## IrAl (space group Pm-3m), Pt diffusing by the vacancy mechanism, occupying the Ir lattice site, associated with a missing Ir atom
RPBE on r2SCAN geometries results
remark: the same calculation in r2SCAN missed its lab check; an upper bound
activation energy of diffusion at a fixed vacancy concentration: 4.18 eV

## RuAl (space group Pm-3m), Ca migration by the vacancy mechanism, on Al's site, paired with a vacancy of Al
PBEsol on r2SCAN geometries results
remark: the same calculation in r2SCAN missed its lab check; an upper bound; the vacancy wasn't relaxed in its final electronic state
activation energy of diffusion at a fixed vacancy concentration: 3.03 eV

## ZrSi2 (space group Cmcm), Ta migration by the vacancy mechanism, on Zr's site, paired with a vacancy of Zr, axes c < a < b
r²SCAN results
remark: this method missed its lab check
activation energy of diffusion at a fixed vacancy concentration: 4.94 eV

## ZrN (space group Fm-3m), Bi diffusing by the vacancy mechanism, occupying the Zr lattice site, associated with a missing Zr atom
optB86b-vdW on r2SCAN geometries results
remark: the same calculation in r2SCAN missed its lab check
activation energy of diffusion at a fixed vacancy concentration: 3.98 eV

## Ti2AlN (space group P63/mmc), K migration by the vacancy mechanism, on Al's site, paired with a vacancy of Al
RPBE on r2SCAN geometries results
remark: the same calculation in r2SCAN missed its lab check
activation energy of diffusion at a fixed vacancy concentration: 0.33 eV

## NiAl (space group Pm-3m), Nb diffusing by the vacancy mechanism, occupying the Al lattice site, associated with a missing Al atom
PBEsol on r2SCAN geometries results
remark: the same calculation in r2SCAN missed its lab check; an upper bound
activation energy of diffusion at a fixed vacancy concentration: 1.72 eV

## NbAl3 (space group I4/mmm), Mn diffusing by the vacancy mechanism, occupying the Al lattice site, associated with a missing Al atom
r²SCAN results
remark: this method missed its lab check
activation energy of diffusion at a fixed vacancy concentration: 1.27 eV

## Mo3Si (space group Pm-3n), Os diffusing by the vacancy mechanism, occupying the Mo lattice site, associated with a missing Mo atom
RPBE on r2SCAN geometries results
remark: the same calculation in r2SCAN missed its lab check; an upper bound
activation energy of diffusion at a fixed vacancy concentration: 2.33 eV

## MoP (space group P-6m2), Hf diffusing by the vacancy mechanism, occupying the Mo lattice site, associated with a missing Mo atom
optB86b-vdW on r2SCAN geometries results
remark: the same calculation in r2SCAN missed its lab check; a structure wasn't relaxed in its final electronic state; a saddle isn't fully relaxed
activation energy of diffusion at a fixed vacancy concentration: 3.95 eV

## PtAl2 (space group Fm-3m), Sn diffusing by the vacancy mechanism, occupying the Al lattice site, associated with a missing Al atom
optB86b-vdW on r2SCAN geometries results
remark: the same calculation in r2SCAN missed its lab check
activation energy of diffusion at a fixed vacancy concentration: 0.71 eV

## OsAl (space group Pm-3m), K diffusing by the vacancy mechanism, occupying the Os lattice site, associated with a missing Os atom
optB86b-vdW on r2SCAN geometries results
remark: the same calculation in r2SCAN missed its lab check; an upper bound
activation energy of diffusion at a fixed vacancy concentration: 2.34 eV

## ScAl (space group Pm-3m), Na diffusing by the vacancy mechanism, occupying the Sc lattice site, associated with a missing Sc atom
optB86b-vdW on r2SCAN geometries results
remark: the same calculation in r2SCAN missed its lab check; the whole cell distorts, so it may depend on the cell's size; an upper bound
activation energy of diffusion at a fixed vacancy concentration: 1.63 eV